| Crystal | System | Theory | Remark | out-of-plane IR intensity per cell [km/mol] |
|---|---|---|---|---|
| dried amorphous SiO2 surface exposing strained silicon atoms and bearing 1.4 free OH groups per square nanometer | band of the bend of OH bonded to Si (one mode per cell) at the reacting site before the step O-H* + SiMe3(NMe2) → O-SiMe3* + HNMe2, cell covering 1.5 square nanometres | rev-vdW-DF2 | not checked against measurements; one small patch, and a learned potential made the glass | 57 |